Simulation summary

* orthorhombic ZnPt2In [Pmm2, no. 25], +1% biaxial strain in the (010) plane, other dimensions held: HSE density of states within about 0.2 eV of the Fermi level 0.228 states/eV per atom, mean Fermi velocity 12.58 10⁵ m/s, energy relative to the unstrained cell 3.692 meV/atom, mean in-plane stress, positive in tension 3.611 GPa
* tetragonal HfTiCu [I4mm, no. 107]: GGA-PBEsol (remark: without LO-TO splitting) highest zone-center phonon frequency 247 cm-1
* CsCl-type CoGa, +3% biaxial strain in the (111) plane: r²SCAN (remark: without LO-TO splitting) highest zone-center phonon frequency 262 cm-1
* orthorhombic Sr2ZnO3 [Pnma, no. 62]: GGA-PBEsol calculated band gap 2.69 eV
* monoclinic KAg2SbSe3S [Cm, no. 8]: GGA-PBEsol volume 26.9 Å³/atom
* orthorhombic OsSb4 [C2221, no. 20]: TPSS hole mass (harmonic mean over directions) 0.763 m_e
* tetragonal Mg2YPd2 [I4/mmm, no. 139]: HSE formation energy -0.74 eV/atom
* cubic La3CoSn [Pm-3m, no. 221]: GGA-PBEsol lowest optical phonon at the zone centre (negative if imaginary) 60.33 cm⁻¹